Computed values

We ran ωB97M-V/SMD//B3LYP-D4 on acid hydrolysis of the Si–O bond in the SiO<sub>2</sub> cluster model Si(OSiH<sub>3</sub>)<sub>2</sub>F-OSiH<sub>3</sub> by aqueous H<sub>3</sub>O⁺ (3 extra explicit H2O, [etchant] = 1 M, associative pathway) (remark: this method missed its lab check; probably too high, as the hydronium must stay beside the bond) and found that its electronic energy of the reactant complex relative to the separated reactants is -31.2 kJ/mol, its electronic energy of the first transition state relative to the separated reactants (Si-O forms) is -2.0 kJ/mol, its electronic energy of the intermediate relative to the separated reactants (adduct) is -6.2 kJ/mol, its electronic energy of the second transition state relative to the separated reactants (Si-O breaks and 2 H transfers) is 39.2 kJ/mol and its electronic energy of the product complex relative to the separated reactants is -13.4 kJ/mol.
When the gas-phase reaction ZnH(NEtMe) → ZnH(NHMe) + C2H4 is calculated with ωB97M-V//PBE0-D3(BJ) (remark: not checked against measurements), the reaction enthalpy at 298 K is 81.4 kJ/mol, the Gibbs energy of reaction at 298 K and 1 bar is 32 kJ/mol, the Gibbs energy of reaction at 500 K and 1 bar is -1 kJ/mol and the Gibbs energy of reaction at 700 K and 1 bar is -34 kJ/mol.